DFT results

Calculations on tris(methylcyclopentadienyl)yttrium adsorbed on a-HfO2 slab with 6.7 surface OH per nm² (A = 1.19 nm² per cell) with r²SCAN+rVV10 (remark: not checked against measurements; crowded by its periodic images; one patch of a glass that a learned potential made) yield an adsorption energy for molecular (undissociated) adsorption, negative if favorable of -1.64 eV.